Simulation summary

Crystal	Space group	Theory	Result
monoclinic Li2SO4·H2O	P2_1	r²SCAN	elastic tensor component C44 29.7 GPa; elastic tensor component C55 18.6 GPa; elastic tensor component C66 15.4 GPa; elastic tensor component C15 -2.9 GPa; elastic tensor component C25 3.6 GPa; elastic tensor component C35 2.0 GPa
hexagonal Ba2NO6H3	P-62m	r²SCAN	elastic tensor component C11 76.2 GPa; elastic tensor component C12 43.2 GPa; elastic tensor component C13 28.6 GPa; elastic tensor component C33 91.5 GPa; elastic tensor component C44 3.9 GPa